{"compound": "A15 Ta₃Au", "space_group": "Pm3̄n, no. 223", "system": "Nb_Au, 1 in 8", "method": "hybrid DFT (HSE06)", "average DOS within approximately ±0.4 eV of the Fermi level [states/eV per atom]": 0.829}
{"compound": "Mg₂Sc₂Pd (110) surface", "space_group": "I4/mmm, no. 139", "system": "9.2 Å film", "method": "DFT (r2SCAN)", "remark": "doubtful", "average DOS within approximately ±0.2 eV of the Fermi level [states/eV per atom]": 0.658}
{"compound": "Li₂PtBr₆", "space_group": "P3̄1m, no. 162", "method": "HSE06+D3", "theoretical direct gap Eg,dir [eV]": 2.985}
{"compound": "NaPdPS₄", "space_group": "Fmmm, no. 69", "system": "neutral Pdᵢ, 28-atom cell", "method": "B1WC", "theoretical largest gap near EF [eV]": 1.593}
{"compound": "Hf3TiS5Se3", "space_group": "Cm", "system": "sheet, 1 layer", "method": "HSE06+D3(BJ)", "theoretical E_gap [eV]": 1.3}
{"compound": "Ta4Cr2C3", "space_group": "P3m1", "system": "W substituting for Ta (site 4 of 4), 1 in 16", "method": "WC", "remark": "doubtful: it includes the strain energy of another functional's geometry", "ΔE_sub [eV]": 0.6}
{"compound": "Fe₄Co₃Ni₉", "space_group": "R3̄m, no. 166", "system": "Mo_Fe (next to 3 Co and 9 Ni), 25% Mo", "method": "DFT-PBEsol", "average DOS within approximately ±0.4 eV of the Fermi level [states/eV per atom]": 0.904, "spin polarisation of the electronic states near the Fermi level [%]": -33.99, "net spin magnetization integrated over the cell [Bohr magnetons]": 16.38, "highest spin moment of any atom [Bohr magnetons]": 2.978}
{"compound": "ordered Hg₀.₂₅Zn₀.₇₅Te", "space_group": "Pmn2₁, no. 31", "system": "Ag_Hg, 1 in 4", "method": "r2SCAN+SOC", "remark": "doubtful: it includes the strain energy of another functional's geometry", "ΔE_sub [eV]": 0.6}